Simulation summary

Pb2Ga2Te5 (space group P-3m1), -3% biaxial strain in the (11-20) plane, other dimensions held / LDA / electronic DOS in a window of about ±0.2 eV centered on the Fermi energy: 0.391 states/eV per atom